With r2SCAN, we obtain for Zn substituting for In in InAl3P4 (space group Pc) (1 in 4) a unit-cell parameter a of 7.542 Å, a cell parameter along the b axis of 6.812 Å, a cell parameter along the c axis of 7.521 Å, an average distance from the impurity site to the 4 nearest atoms of 2.383 Å and an atomic volume change ΔΩ/Ω_0 of -1.529 %. With LDA, we obtain for the NiYGe2(100) surface (space group #63) (6.1 Å thick) an electron work function of 4.27 eV.